Task: estimate the Boltzmann equation in the hybrid HSE06 result for BaSiN$_2$ (Cmce, No. 64).
Answer: off-diagonal share of the lattice thermal conductivity at 300 K in an HSE06 BTE calculation 3.71 %, lattice thermal conductivity anisotropy ratio κ$_{max}$/κ$_{min}$ at 300 K (BTE, HSE06) 2.79, lattice contribution to the thermal conductivity at 300 K, minimized over direction (Boltzmann equation, HSE06 hybrid functional) 3.14 W/(m K), HSE06-BTE average phonon linewidth normalized by frequency at 300 K 1.38 % and directionally averaged HSE06 κ$_L$ at 300 K 6.76 W/(m K)

Task: estimate the r2SCAN, with independent particles result for Fe$_2$TiGa (Fm$\bar{3}$m, No. 225) (gap: HSE06, wavelength: 365, period: 100, width: 30, height: 150).
Answer: film n at 365 nm 3.26 and Im(ñ) of the film at 365 nm 3.12